DFT results

LDA gives Cs2ZnF5 (#123) (remark: doubtful: the average over energy may be far from the value at the Fermi level itself, and can even change the other way) an average DOS within approximately ±0.4 eV of the Fermi level of 0.878 states/eV per atom.

vdW-DF3-opt2 gives a neutral Y-on-Mg antisite defect in Mg3Y (#221) (simulation box of 32 atoms) an average DOS within approximately ±0.4 eV of the Fermi level of 0.847 states/eV per atom.

PBEsol predicts that BaIrRhCu (#160) has an average DOS within approximately ±0.4 eV of the Fermi level of 0.885 states/eV per atom, a spin polarisation near the Fermi level of -7.83 % and a largest on-site spin moment of 0.270 μB.

r2SCAN predicts that Fe2Si3 (#164) has an average DOS within approximately ±0.4 eV of the Fermi level of 0.599 states/eV per atom.

BEEF-vdW gives Hf replacing Ti in Ti2IrRhNi2Al2 (#115) (site fraction 1/8) an average DOS within approximately ±0.4 eV of the Fermi level of 0.806 states/eV per atom.

r2SCAN gives vanadium replacing Ni in rhombohedral LaNiO3 (12.5% V substitution) (remark: doubtful) an average DOS within approximately ±0.4 eV of the Fermi level of 0.108 states/eV per atom.

r2SCAN-L predicts that BaV2P2 (#139) has an average DOS within approximately ±0.4 eV of the Fermi level of 0.693 states/eV per atom.

r2SCAN+SOC gives Ba replacing Sr (3-fold site) in Sr5As3 (#193) (site fraction 1/20) an average DOS within approximately ±0.4 eV of the Fermi level of 0.250 states/eV per atom.

r2SCAN+rVV10 predicts that Mg4Ni5Sn6 (#8) has an average DOS within approximately ±0.4 eV of the Fermi level of 0.449 states/eV per atom.

OFR2 predicts that Co3Ga4 (#166) has an average DOS within approximately ±0.4 eV of the Fermi level of 0.718 states/eV per atom.

mBEEF gives LaY2ScP4 (P2/m) an average DOS within approximately ±0.4 eV of the Fermi level of 0.068 states/eV per atom.

PBEsol predicts that Zn replacing Cu (site 1 of 3) in MgCu9Sn2 (#166) (3.7% Zn substitution) has an average DOS within approximately ±0.4 eV of the Fermi level of 0.331 states/eV per atom.

r2SCAN predicts that Cu2Cr3SbSe8 (R-3m) has an average DOS within approximately ±0.4 eV of the Fermi level of 0.286 states/eV per atom, a spin polarisation near the Fermi level of 14.92 % and a largest on-site spin moment of 3.006 μB.

LDA predicts that Pb substituting for Sc in rock-salt ScN (Fm-3m) (1 in 16) has an average DOS within approximately ±0.4 eV of the Fermi level of 0.131 states/eV per atom.

r2SCAN gives a neutral Li interstitial in TaNbSi3C5 (#156) (simulation box of 40 atoms) an average DOS within approximately ±0.4 eV of the Fermi level of 0.289 states/eV per atom.

r2SCAN+SOC predicts that C substituting for N (site 5 of 7) in Hf3Zr3TiN7 (I4mm) (14.3% C) has an average DOS within approximately ±0.4 eV of the Fermi level of 0.321 states/eV per atom.

HSE06 gives Hf2NbPd9 (#123) an average DOS within approximately ±0.4 eV of the Fermi level of 0.553 states/eV per atom.

In experiments on UAsS (P4/nmm), the ordered moment is 1.14 μB (for U, neutron diffraction). PBEsol+SOC gives UAsS (#139) (remark: doubtful) an average DOS within approximately ±0.4 eV of the Fermi level of 1.453 states/eV per atom, a largest on-site spin moment of 1.432 μB and a largest absolute orbital contribution to an atom's magnetic moment of 1.848 μB.

PBEsol predicts that a neutral Cu-on-Sn antisite defect (site 2 of 3) in Ni2Au3CuSn6 (#164) (simulation box of 36 atoms) has an average DOS within approximately ±0.4 eV of the Fermi level of 0.407 states/eV per atom.

HSE06 gives Cr substituting for V in D022 VAl3 (I4/mmm) (1 in 9) an average DOS within approximately ±0.4 eV of the Fermi level of 0.155 states/eV per atom, a spin polarisation near the Fermi level of -9.43 %, a total magnetization of the cell of 1.426 μB and a largest on-site spin moment of 2.882 μB.

r2SCAN-L gives HfFe5 (#216) an average DOS within approximately ±0.4 eV of the Fermi level of 0.616 states/eV per atom, a spin polarisation near the Fermi level of -20.31 % and a largest on-site spin moment of 2.933 μB.

AM05 gives Zr replacing Sc (8-fold site) in Sc3PtNi2 (#123) (site fraction 1/12) an average DOS within approximately ±0.4 eV of the Fermi level of 0.720 states/eV per atom.

LDA gives Si replacing Ge in Mg2AgGeTe4 (#121) (site fraction 1/5) an average DOS within approximately ±0.4 eV of the Fermi level of 0.249 states/eV per atom.

WC predicts that Ca replacing Pd in PdAl2 (#225) (12.5% Ca substitution) has an average DOS within approximately ±0.4 eV of the Fermi level of 0.341 states/eV per atom.

rev-vdW-DF2 gives Pt replacing Cu (next to 2 Cu and 4 Zn) in Ba2Cu4Zn5 (#12) (8.33% Pt substitution) an average DOS within approximately ±0.4 eV of the Fermi level of 0.447 states/eV per atom.

r2SCAN predicts that Pt2Zn3Ge2 (#194) has an average DOS within approximately ±0.4 eV of the Fermi level of 0.267 states/eV per atom.

PBEsol gives Si replacing As in Zr6FeAs2 (#157) (site fraction 1/6) an average DOS within approximately ±0.4 eV of the Fermi level of 0.911 states/eV per atom.

HSE06 predicts that Mg3Pd12Ga (#123) has an average DOS within approximately ±0.4 eV of the Fermi level of 0.623 states/eV per atom.

PBEsol predicts that SrZnGe (#187) has an average DOS within approximately ±0.4 eV of the Fermi level of 0.370 states/eV per atom, an isotropic shear modulus μ (Hill approximation) of 36.26 GPa, a Young's modulus E in the Hill approximation of 87.97 GPa, an elastic constant C11 of 123.0 GPa, an elastic constant C12 of 36.56 GPa and an elastic constant C13 of 17.79 GPa.

PBEsol gives S replacing Se (site 1 of 3) in MgZr4Se8 (#12) (site fraction 1/16) an average DOS within approximately ±0.4 eV of the Fermi level of 0.371 states/eV per atom.

OFR2 predicts that the neutral Hf vacancy in Al4HfZr2C6 (#160) (simulation box of 52 atoms) has an average DOS within approximately ±0.4 eV of the Fermi level of 0.274 states/eV per atom.

TM predicts that a neutral Nb vacancy (14-fold site) in TaNb2W2Mo (Amm2) (24-atom cell) has an average DOS within approximately ±0.4 eV of the Fermi level of 0.789 states/eV per atom.